DFT results

free-standing GeO₂(100) thin film (rutile, P42/mnm, 6 cation layers), 2×2 surface unit cell, area 51 Å², H₂O adsorbed on both sides, 3 on each; r²SCAN+rVV10 (remark: not checked against measurements); tensile surface stress along the 5.75 Å in-plane lattice vector (compression negative): 3.88 N/m; surface stress τ transverse to the 5.75 Å unit-cell edge (τ > 0 tensile): -0.45 N/m; surface shear stress magnitude along the 5.75 Å cell vector: 0.00 N/m